{"compound": "AgCl6MnSc", "space_group": "P312", "method": "TASK", "largest local magnetic moment (spin contribution) [Bohr magnetons]": 4.629}
{"compound": "MgS4V2", "space_group": "C2/m", "system": "on the lattice of MgV2Se4", "method": "HSE", "largest local magnetic moment (spin contribution) [Bohr magnetons]": 1.855}
{"compound": "F6KRh", "space_group": "R-3", "method": "r2SCAN+SOC", "largest local magnetic moment (spin contribution) [Bohr magnetons]": 1.244, "maximum absolute m_orb over all atomic sites [Bohr magnetons]": 0.014}
{"compound": "Rb2MoCl4Br2", "space_group": "I4/mmm", "system": "on the lattice of Cs2MoCl4Br2", "method": "r²SCAN", "largest local magnetic moment (spin contribution) [Bohr magnetons]": 1.511}
{"compound": "InO6RuSr2", "space_group": "Fm-3m", "system": "on the lattice of Sr2RuAlO6", "method": "SCAN+rVV10", "largest local magnetic moment (spin contribution) [Bohr magnetons]": 2.006}
{"compound": "rhombohedral BiFeO3", "space_group": "R3c", "system": "-2% biaxial strain in the (0001) plane", "method": "SCAN+rVV10", "largest local magnetic moment (spin contribution) [Bohr magnetons]": 3.947, "strain energy [meV atom⁻¹]": 11.12, "⟨σ_∥⟩ (tension positive) [GPa]": -6.992, "expt.": "unstrained BiFeO3 (R3c): ordered moment = 3.75 μB (for Fe)"}
{"compound": "GaGeMn", "space_group": "Fmmm", "method": "vdW-DF-cx", "remark": "doubtful: the result may owe much to the strain of another method's geometry", "largest local magnetic moment (spin contribution) [Bohr magnetons]": 2.238, "expt.": "GaGeMn (Cu2Sb type, P4/nmm): ordered moment = 1.66 μB (for Mn, M(I) site)"}
{"compound": "Br6Cu2W", "space_group": "R-3", "method": "HSE", "largest local magnetic moment (spin contribution) [Bohr magnetons]": 1.562}
{"compound": "F4FeLi", "space_group": "Cmmm", "system": "+1.6% uniaxial strain along [100], other dimensions held", "method": "r2SCAN+rVV10", "largest local magnetic moment (spin contribution) [Bohr magnetons]": 4.120, "strain energy [meV atom⁻¹]": 1.523, "tension-positive uniaxial stress [GPa]": 2.808}
{"compound": "rhombohedral FeLaO3", "system": "-2% uniaxial strain along [0001]", "method": "HSE", "largest local magnetic moment (spin contribution) [Bohr magnetons]": 4.183, "expt.": "unstrained FeLaO3 (Pnma): ordered moment = 4.6 μB (for Fe)"}
{"compound": "NbVCl6", "space_group": "I4/mmm", "method": "HSE", "remark": "not the ground state", "largest local magnetic moment (spin contribution) [Bohr magnetons]": 2.591}
{"compound": "VS2", "space_group": "P63mc", "method": "HSE", "largest local magnetic moment (spin contribution) [Bohr magnetons]": 1.097}
{"compound": "Ba2CrNbS6", "space_group": "Fm-3m", "method": "MS1", "remark": "not the ground state", "largest local magnetic moment (spin contribution) [Bohr magnetons]": 2.788}
{"compound": "MoO6TiV2", "space_group": "R3", "system": "+1.2% biaxial strain in the (11-20) plane", "method": "HSE", "remark": "doubtful", "largest local magnetic moment (spin contribution) [Bohr magnetons]": 2.252}
{"compound": "AsBaFeO6", "space_group": "P312", "method": "HSE", "remark": "not the ground state", "largest local magnetic moment (spin contribution) [Bohr magnetons]": 2.726}
{"compound": "AlNiF6", "space_group": "R-3", "system": "on the lattice of CrNiF6", "method": "HSE", "largest local magnetic moment (spin contribution) [Bohr magnetons]": 2.397}
{"compound": "IrNiSnTi", "space_group": "I-4m2", "system": "on the lattice of TiIrRhSn", "method": "HSE", "largest local magnetic moment (spin contribution) [Bohr magnetons]": 0.799}
{"compound": "GeO4V", "space_group": "I-4", "system": "-2% uniaxial strain along [001]", "method": "HISS", "largest local magnetic moment (spin contribution) [Bohr magnetons]": 0.799, "strain energy [meV atom⁻¹]": 1.159, "tension-positive uniaxial stress [GPa]": -0.959}
{"compound": "SrCuO6I", "space_group": "P312", "system": "-0.75% uniaxial strain along [1-100]", "method": "r2SCAN+D4", "largest local magnetic moment (spin contribution) [Bohr magnetons]": 1.022, "strain energy [meV atom⁻¹]": 0.343, "tension-positive uniaxial stress [GPa]": -1.080}
{"compound": "Br4FeLi", "space_group": "I-4", "method": "SCAN+rVV10", "remark": "doubtful: it relaxed to a cell whose proportions differ from the given one's by over 8%", "largest local magnetic moment (spin contribution) [Bohr magnetons]": 3.840}
{"compound": "AlAs4GaInV", "space_group": "Pm", "system": "+2.4% uniaxial strain along [100]", "method": "DFT-LDA", "largest local magnetic moment (spin contribution) [Bohr magnetons]": 2.242}
{"compound": "NiSiO3", "space_group": "R-3", "system": "-0.75% uniaxial strain along [0001]", "method": "GGA-PBEsol", "largest local magnetic moment (spin contribution) [Bohr magnetons]": 1.572, "strain energy [meV atom⁻¹]": 0.466, "tension-positive uniaxial stress [GPa]": -2.292}
{"compound": "MnSiO3", "space_group": "R-3", "system": "+1.6% biaxial strain in the (0001) plane", "method": "PBEsol+SOC", "largest local magnetic moment (spin contribution) [Bohr magnetons]": 4.384, "maximum absolute m_orb over all atomic sites [Bohr magnetons]": 0.001}
{"compound": "TaFe2Al", "space_group": "Fm-3m", "system": "on the lattice of VFe2Al", "method": "WC", "largest local magnetic moment (spin contribution) [Bohr magnetons]": 0.000}
{"compound": "CoPt3O6", "space_group": "Cmmm", "system": "at 4 GPa", "method": "GGA-PBEsol", "remark": "not the ground state", "largest local magnetic moment (spin contribution) [Bohr magnetons]": 2.529}
{"compound": "Ba2FeLaO6", "space_group": "Fm-3m", "method": "SCAN", "remark": "not the ground state", "largest local magnetic moment (spin contribution) [Bohr magnetons]": 2.581}
{"compound": "A15 Fe", "system": "+2.4% biaxial strain in the (001) plane, other dimensions held", "method": "PBEsol+SOC", "remark": "doubtful: the result may owe much to the strain of another method's geometry", "largest local magnetic moment (spin contribution) [Bohr magnetons]": 2.523, "expt.": "unstrained Fe (fcc, Fm-3m): ordered moment = 0.7 μB (for Fe, metastable fcc phase)"}
{"compound": "F6FeLi", "space_group": "P312", "system": "on the lattice of LiRuF6", "method": "r²SCAN", "remark": "doubtful: two programs disagree under PBEsol", "largest local magnetic moment (spin contribution) [Bohr magnetons]": 2.393}
{"compound": "Br5MoORb2", "space_group": "I4mm", "system": "on the lattice of Cs2MoOBr5", "method": "r²SCAN", "largest local magnetic moment (spin contribution) [Bohr magnetons]": 0.477}
{"compound": "Mn3HgTe4", "space_group": "P1", "system": "-3% uniaxial strain along [010]", "method": "r2SCAN+rVV10", "largest local magnetic moment (spin contribution) [Bohr magnetons]": 4.486}
{"compound": "CoF6Tl", "space_group": "R-3", "method": "r²SCAN", "largest local magnetic moment (spin contribution) [Bohr magnetons]": 3.192}
{"compound": "Ca2MnO3", "space_group": "Immm", "method": "PBEsol+SOC", "largest local magnetic moment (spin contribution) [Bohr magnetons]": 4.371, "maximum absolute m_orb over all atomic sites [Bohr magnetons]": 0.001}